DFT results

* bare Co(0001), surface Co atom (bonded to 9 Co, and to Ge of the adsorbate; level with the adsorbate-free surface's top heavy atom) beside the adsorbed product of the step GeH4 → GeH3* + H*, coverage 1.19 per nm²: PBEsol ΔSCF on r2SCAN+rVV10 geometries (remark: its lab check passed, but had no case like this; its calibration, in a metal, may not carry over; the product may have lower forms; about the mean of a spin-split line) core-level Co 2p3/2 binding energy (from the Fermi level, calibrated to one measured line) 778.18 eV